r²SCAN gives P at the fcc Ir Σ9 (221)[1-10] symmetric tilt GB (area per solute atom of 0.89 nm²) (remark: not checked against measurements) a free-surface segregation energy from a substitutional site in bulk Ir (negative if bound) (solute at its most stable site on either fracture surface) of -3.65 eV.